At the r²SCAN level, Sr₂Cu₄Ge₃Si (#115) shows a V/N of 18 Å³ per atom.
According to r2SCAN+rVV10, Cd2Sn2Sb3As (C2) has a V/N of 33 Å³ per atom.
At the r²SCAN level, Sr₂Pd₄Bi₃As (#115) shows a V/N of 24 Å³ per atom.
At the r²SCAN level, SrTa₂F₁₁ (#72) shows a V/N of 15 Å³ per atom.